Relaxed structures from a DFT study of one N2 molecule on free-standing graphene with a 16-atom hole (four rings, fused as in pyrene) whose 10 rim atoms are replaced by O

They can include metastable forms, forms that only their symmetry keeps from distorting, and reference structures, such as a clean host or a free molecule. Many lattices were held, and may come from another functional. Learned potentials proposed many of the starting structures, and made any amorphous part.

A sheet (102 C, 2 N and 10 O atoms), relaxed in r2SCAN+rVV10:
114
Lattice="19.6483 0 0 -9.8242 17.0159 0 0 0 14" pbc="T T F"
N -8.626 16.374 6.458
C 11.69 0.347 7.086
C 14.186 0.331 7.086
O 4.266 0.436 7.093
C 6.729 0.354 7.089
C 9.209 0.354 7.087
C 14.204 1.736 7.086
C 4.341 1.799 7.091
C 6.763 1.761 7.089
C 9.224 1.765 7.087
C 11.708 1.76 7.086
O 3.115 2.41 7.091
C 12.953 2.445 7.086
O 15.405 2.45 7.086
C 5.521 2.478 7.089
C 7.986 2.468 7.087
C 10.465 2.476 7.086
C 3.035 3.841 7.09
C 15.423 3.847 7.087
O -1.748 3.908 7.088
O 0.537 3.899 7.089
C 5.51 3.91 7.088
C 7.987 3.897 7.086
C 10.462 3.885 7.085
C 12.942 3.872 7.085
C 1.816 4.544 7.089
C 4.274 4.583 7.089
C 6.744 4.607 7.087
C 9.215 4.598 7.085
C 11.704 4.587 7.085
C 14.183 4.576 7.086
C 16.631 4.565 7.087
C -0.606 4.654 7.089
C -3.05 5.999 7.087
C -0.607 6.016 7.088
C 1.84 5.989 7.089
C 4.289 6.009 7.088
C 6.752 6.024 7.086
C 9.215 6.024 7.085
C 11.691 6.013 7.085
C 14.154 5.996 7.086
C -1.849 6.734 7.088
C 0.639 6.723 7.088
C 3.067 6.715 7.088
C 5.523 6.726 7.087
C 7.989 6.732 7.086
C 10.449 6.736 7.085
C 12.913 6.715 7.086
C 15.368 6.719 7.087
C -4.291 8.147 7.087
C -1.849 8.146 7.088
C 0.625 8.14 7.088
C 3.071 8.142 7.088
C 12.908 8.145 7.086
C 5.527 8.153 7.087
C 7.983 8.156 7.086
C 10.443 8.15 7.086
C -3.076 8.866 7.088
C -0.612 8.861 7.088
C 1.848 8.856 7.088
C 4.305 8.859 7.087
C 6.76 8.869 7.087
C 9.207 8.872 7.086
C 11.68 8.866 7.086
C 14.122 8.864 7.087
C -5.537 10.293 7.088
C -3.081 10.297 7.088
C -0.618 10.275 7.088
C 1.843 10.28 7.088
C 4.308 10.285 7.087
C 6.764 10.297 7.087
C 9.193 10.289 7.087
C 11.68 10.278 7.087
C -4.322 11.015 7.089
C -1.859 10.998 7.089
C 0.617 10.988 7.088
C 3.079 10.987 7.087
C 5.543 11.002 7.087
C 7.992 11.023 7.087
C 10.438 10.996 7.087
C 12.882 11.012 7.088
C -6.799 12.446 7.09
C -4.351 12.436 7.09
C -1.872 12.425 7.089
C 0.617 12.413 7.088
C 3.087 12.405 7.087
C 5.558 12.428 7.087
C 10.437 12.357 7.088
C 8.015 12.467 7.087
C -3.111 13.14 7.09
C -0.63 13.127 7.088
C 1.844 13.115 7.088
C 4.321 13.101 7.087
O 9.294 13.113 7.088
O 11.58 13.103 7.09
C -5.591 13.164 7.091
C 6.797 13.171 7.087
C -0.634 14.536 7.088
C 1.846 14.544 7.087
C 4.311 14.533 7.087
O -5.574 14.562 7.093
C -3.121 14.566 7.09
O 6.716 14.601 7.087
C 0.608 15.247 7.087
C 5.49 15.213 7.087
C -4.372 15.276 7.091
C -1.876 15.251 7.089
C 3.068 15.25 7.087
O 5.566 16.575 7.087
C -4.354 16.681 7.091
C -1.858 16.664 7.089
C 0.623 16.658 7.087
C 3.103 16.658 7.087
N -8.803 16.402 7.542

A sheet (102 C, 2 N and 10 O atoms), relaxed in r2SCAN+rVV10:
114
Lattice="19.6483 0 0 -9.8242 17.0159 0 0 0 14" pbc="T T F"
N -8.701 16.387 6.451
C 11.689 0.347 6.927
C 14.185 0.331 6.927
O 4.266 0.436 6.928
C 6.728 0.354 6.927
C 9.208 0.354 6.927
C 14.203 1.736 6.927
C 4.341 1.799 6.927
C 6.763 1.762 6.927
C 9.224 1.765 6.926
C 11.707 1.76 6.926
O 3.115 2.41 6.928
C 12.952 2.445 6.926
O 15.405 2.45 6.927
C 5.52 2.478 6.927
C 7.986 2.468 6.926
C 10.465 2.476 6.926
C 3.034 3.841 6.927
C 15.422 3.848 6.927
O -1.748 3.908 6.927
O 0.537 3.899 6.927
C 5.51 3.91 6.926
C 7.987 3.897 6.925
C 10.461 3.885 6.925
C 12.942 3.872 6.926
C 1.816 4.544 6.927
C 4.273 4.583 6.927
C 6.744 4.607 6.926
C 9.214 4.598 6.925
C 11.704 4.587 6.925
C 14.182 4.576 6.926
C 16.63 4.566 6.927
C -0.606 4.654 6.927
C -3.051 6 6.927
C -0.607 6.016 6.928
C 1.839 5.989 6.927
C 4.288 6.01 6.927
C 6.752 6.024 6.926
C 9.214 6.024 6.925
C 11.69 6.013 6.925
C 14.153 5.997 6.926
C -1.849 6.734 6.927
C 0.638 6.723 6.928
C 3.067 6.715 6.927
C 5.523 6.726 6.926
C 7.988 6.732 6.925
C 10.449 6.737 6.925
C 12.912 6.715 6.926
C 15.368 6.719 6.927
C -4.291 8.148 6.927
C -1.849 8.146 6.928
C 0.624 8.14 6.928
C 3.071 8.142 6.927
C 12.908 8.145 6.926
C 5.526 8.153 6.927
C 7.983 8.156 6.926
C 10.443 8.151 6.926
C -3.077 8.866 6.928
C -0.612 8.861 6.928
C 1.848 8.856 6.928
C 4.304 8.859 6.927
C 6.76 8.869 6.926
C 9.206 8.872 6.926
C 11.68 8.866 6.926
C 14.122 8.864 6.927
C -5.537 10.293 6.927
C -3.082 10.297 6.928
C -0.618 10.275 6.928
C 1.842 10.28 6.928
C 4.308 10.285 6.927
C 6.764 10.297 6.927
C 9.192 10.289 6.927
C 11.68 10.278 6.927
C -4.322 11.015 6.928
C -1.86 10.998 6.928
C 0.616 10.988 6.928
C 3.079 10.987 6.928
C 5.542 11.002 6.927
C 7.991 11.023 6.927
C 10.438 10.996 6.927
C 12.881 11.012 6.927
C -6.799 12.446 6.928
C -4.351 12.436 6.928
C -1.873 12.425 6.928
C 0.616 12.414 6.928
C 3.087 12.405 6.928
C 5.557 12.428 6.928
C 10.437 12.357 6.928
C 8.015 12.468 6.927
C -3.111 13.14 6.928
C -0.631 13.127 6.928
C 1.844 13.115 6.928
C 4.321 13.101 6.928
O 9.294 13.113 6.928
O 11.579 13.103 6.928
C -5.592 13.164 6.928
C 6.796 13.171 6.928
C -0.634 14.536 6.928
C 1.845 14.544 6.928
C 4.311 14.533 6.928
O -5.575 14.562 6.929
C -3.121 14.566 6.928
O 6.716 14.601 6.928
C 0.607 15.247 6.928
C 5.49 15.213 6.928
C -4.372 15.276 6.928
C -1.877 15.251 6.928
C 3.068 15.25 6.928
O 5.565 16.575 6.928
C -4.354 16.681 6.928
C -1.858 16.665 6.927
C 0.622 16.658 6.927
C 3.103 16.658 6.927
N -8.683 16.367 7.549
